zinc monoxide, N on the O site complexed with Li in an interstitial position (N(O)–Li(i)), charge +1, spin 1/2, about Cs symmetry, nucleus: Zn with 3 O at 1.93 to 1.94 Å and 1 N at 2.18 Å, 2.18 Å from the atom with the most spin / HSE06 hybrid DFT / zinc-67 nuclear quadrupole coupling constant (NQCC): 35.2 MHz / EFG asymmetry (V_xx − V_yy)/V_zz: 0.09 / spin density integrated over the atom's Voronoi cell: 0.064 electrons / net s-electron spin within the atom's projector augmented-wave sphere: -0.002 electrons / spin-up minus spin-down p occupation in the atom's PAW sphere: 0.027 electrons / integrated d spin density inside the atomic PAW sphere: 0.031 electrons